Computed values

PBE+D3 gives NaCl a second-order elastic constant C<sub>33</sub> of 61.6 GPa, a second-order elastic constant C<sub>44</sub> of 12.5 GPa and a second-order elastic constant C<sub>66</sub> of 12.5 GPa. Experiment gives it a C44 of 12.6 GPa (single crystal, 298 K, adiabatic) and a C66 of 12.8 GPa (single crystal).